Simulation summary

Within DFT-r2SCAN, L21 SnVCo<sub>2</sub> is found to have a calculated band gap of 0.00 eV.
Within DFT-r2SCAN, CaLaSi4 (I-4m2) is found to have a calculated band gap of 0.00 eV.